Q: What does HSE06 hybrid DFT give for a sheet of MnGeCl4 [C2/m] (2 layers)?
A: The calculated band gap is 4.02 eV.

Task: estimate the DFT (PBEsol) result for a neutral Pt-on-Ni antisite (next to 4 Co and 8 Ni) in CoPtNi6 [P4/mmm] (32-atom cell, from the pure elements).
Answer: formation energy -0.18 eV